Ti4MoGa [P4/mcc] was studied in OFR2, where its V/N equals 16.7 Å^3/atom.